| crystal | space group | functional | incompressibility [GPa] |
|---|---|---|---|
| terbium platinum germanide (Tb2Pt3Ge5) | Cmc21, No. 36 | r2SCAN+rVV10 | 130 |